Simulation summary

## tetragonal intermetallic FeRh₄PdGa₂ in #123
r2SCAN results
net magnetic moment: 0.7 μB per atom

## monoclinic sodium cerium tin bromide NaCeSn₂Br₈ in #10
HSE06 results
calculated least direct gap: 3.40 eV